Formula; Symmetry; System; Method; Remark; Result
tetragonal NiRh2W; No. 139; -; RPA@r2SCAN; -; E_f -0.18 eV per atom
hexagonal Ni3Cu3MoTa; No. 187; 1/1 superlattice; EAM (force field); -; average volume per atom 12.2 Å³ per atom
Pt2InGaSi2; P21/m; 2 + 2 superlattice; LDA; -; calculated electronic band gap 0.00 eV
orthorhombic PbCaSr; No. 62; -; r²SCAN; -; E_f -0.77 eV per atom
ordered Sn0.5Ge0.5Te; -; two-dimensional crystal, 2L, θ = 180°, Sn aligned over a subsurface Te atom; rev-vdW-DF2; doubtful; E_vac − E_F 5.04 eV
trigonal ordered Hf0.5Ti0.5Br3; No. 162; -; HSE06+D3(BJ); doubtful; net magnetic moment μ 0.00 μB per atom
hexagonal CuNiLaNaAs2; No. 187; 2/2 superlattice; r²SCAN; -; E_f -0.75 eV per atom
tetragonal BiTa2Zr4Sb; No. 123; 2/2 superlattice; OFR2; -; mean density of states in a window of roughly ±0.4 eV centred on E_F 0.662 states/eV per atom
monoclinic IrPdTi2SiGe; No. 6; 1/1 superlattice; HSE; -; E_f -0.92 eV per atom
tetragonal La2MgC2; No. 139; -; rMGGAC; -; mean density of states in a window of roughly ±0.4 eV centred on E_F 0.593 states/eV per atom
tetragonal Au3RhHf2; No. 99; -; rMS-RPBEl; -; average volume per atom 17.5 Å³ per atom
monoclinic GeSeS; No. 14; 2/2 superlattice; LDA; -; directional harmonic mean hole mass ⟨1/m_h*⟩⁻¹ 0.600 m_e